Calculated properties

Crystal & System & Theory & Remark & Minimum interatomic distance between Cl of the adsorbed molecule and H of the inhibitor layer [Å] & z(Mo, precursor) − z(top heavy atom, undisturbed layer) [Å] & Bader charge of the adsorbate [e] \\
\hline
bare TiN(100) & MoCl5 adsorbed on a full inhibitor layer of ethanethiol (bound by EtSH → C2H5S* + ½ H2; 5.0 per nm²), 1.78 nm² cell & r2SCAN+rVV10 & its electronic state is in doubt; the adsorbed precursor is ionized, so this holds only at about one per cell & 2.72 & 2.6 & -0.57 \\
clean Mo(110) surface & MoCl5 adsorbed on a full inhibitor layer of (dimethylamino)dimethyl(3,3,3-trifluoropropyl)silane (bound by SiMe2(C2H4CF3)(NMe2) → SiC7H15NF3* + ½ H2; 2.0 per nm²), 1.54 nm² supercell & r2SCAN+rVV10 & the adsorbed precursor is ionized, so this holds only at about one per cell & 2.56 & -0.5 & -0.87 \\